r²SCAN, for its lowest face run on tetragonal Sc₂TcAg₂ (I4/mmm) finished: surface energy γ = 1.13 J/m^2, workfunction ϕ = 4.09 eV
r²SCAN+rVV10, for its lowest face run on tetragonal Na₈PdBi₇Sb₂ (P4/mmm) finished: surface energy γ = 0.42 J/m^2, workfunction ϕ = 3.59 eV